Computed values

1. the reaction Hf(N(CH3)2)(NH3)* → Hf(N(CH3)2)* + NH3* on Hf/N-terminated HfN(100): rev-vdW-DF2 (remark: the program warned about an electronic state) Hf-N distance in the transition state (breaking bond) 2.73 Å, magnitude of the transition state's imaginary frequency (rigid slab) 157 cm-1, net Bader charge on the adsorbate in the transition state 0.01 e, zero-point correction to the forward barrier -0.01 eV
2. gaseous TeO2F2⁺, doublet, cation of: difluorodioxotellurium: ωB97X-D3(BJ) zero-point energy 0.259 eV, lowest harmonic wavenumber 151 cm-1, highest harmonic wavenumber 948 cm-1
3. surface dissociation step NHNH(ad) → 2 NH(ad) on ruthenium(10-11): optB88-vdW//rev-vdW-DF2 (remark: the same calculation in rev-vdW-DF2 missed its lab check) activation barrier from the adsorbed reactant 0.56 eV, energy of the transition state relative to the gas-phase reactant -2.77 eV
4. Ga-Zn-O in the amorphous phase (Ga:Zn at. ratio 5:1), Ga atom (neighbours O at 1.82, 1.83 and 1.89 Å; nearest metal Ga at 2.66 Å; 4.67 Å from the defect) with the most spin in its sphere at an O vacancy holding one H (charge 0; as H on metal; the missing O was bonded to 2 Ga and 2 Zn; nearest metals Zn at 1.8 Å, Ga at 1.9 Å, Zn at 2.2 Å, Ga at 2.3 Å and Ga at 3.2 Å): HSE06 on r2SCAN geometries (remark: a learned potential made the glass; this form is never the stable one in HSE06) net s spin on the atom (in its PAW sphere) 0.085 electrons, net p spin on the atom (in its PAW sphere) 0.108 electrons, net d spin on the atom (in its PAW sphere) 0.019 electrons
5. wurtzite GaN, Li-for-Ga substitution, charge 0, Cs but nearly C3v symmetry, local vibrational mode: the 3rd highest of 5, mostly of atoms other than the defect's Li, in a phonon gap: DFT (r2SCAN) (remark: its lab check passed, but had no case like this) isotope shift of the harmonic wavenumber (⁶Li in place of ⁷Li at the defect's Li) 2.2 cm-1, isotope shift of the harmonic wavenumber (¹⁵N in place of ¹⁴N at an N 2.16 Å from the defect's Li) -8.9 cm-1
6. gas-phase oxidative addition Ru(PhEt) + CH3CH2I → Ru(C2H5)(PhEt)I, PhEt: ethylbenzene: ωB97X-D3(BJ) C-I distance (reacting bond in the second reactant) 2.13 Å, C-I Mayer bond order (reacting bond in the second reactant) 1.03, Hirshfeld charge on the C at the reaction site in the second reactant -0.08 e
7. bare a-Al2O3, reaction Hf(NEtMe)4 → Hf(NEtMe)3* + NEtMe* (Hf(NEtMe)4 = tetrakis(ethylmethylamido)hafnium), 1.11 nm² cell: HSE06-D3(BJ)//r2SCAN+rVV10 (remark: not checked against measurements; one patch of a glass that a learned potential made) reaction energy (from the separated reactants to the adsorbed products) -3.51 eV
8. gas-phase reaction AlH2(CH3CH(CH3)O) → AlH(CH3CH(CH3)O) + H: r2SCAN-D4//PBE0-D3(BJ) (remark: not checked against measurements) reaction enthalpy at 298 K 335.9 kJ/mol
9. gaseous RuHCl, name: chlorohydridoruthenium: binary-encounter-Bethe (BEB) theory on Hartree-Fock orbitals with an ωB97M-V threshold (remark: not checked against measurements; Hartree-Fock's electronic state may differ from DFT's; a ground state's spin is unsure) electron-impact ionization rate coefficient (Maxwellian electrons, kT = 2 eV) 2e-16 m³/s, electron-impact ionization rate coefficient (Maxwellian electrons, kT = 3 eV) 1.8e-15 m³/s, electron-impact ionization rate coefficient (Maxwellian electrons, kT = 5 eV) 1.2e-14 m³/s, electron-impact ionization rate coefficient (Maxwellian electrons, kT = 10 eV) 6.1e-14 m³/s
10. AlMe2Cl adsorbed on 4H-SiC(000-1), with one H on each top C atom, coverage 1.02 per nm², intact: r2SCAN+rVV10 net Bader charge on the adsorbate 0.00 e, vacuum level shift on adsorption 0.14 eV
11. rutile TiO2 with 1 Sc for Ti and 1 F for O in 16 formula units, lowest arrangement found, stress-free, space group Cm, the ideal rutile cell's axes a ≤ b: DFT (LDA) (remark: not checked against measurements) lattice constant a 4.566 Å, lattice constant b 4.566 Å, lattice constant c 2.935 Å, volume per formula unit 30.60 Å³, largest deviation of a cell angle from 90° 0.2 degrees
12. dissociation of gaseous C2F3 into CF2 and CF, parent molecule: trifluorovinyl radical: r2SCAN-D4//ωB97X-D3(BJ) (remark: not checked against measurements) bond dissociation energy at 0 K 3.17 eV